Mo₄S₅Se₂Te, isolated sheet | HSE06 (remark: doubtful) | EA 3.63 eV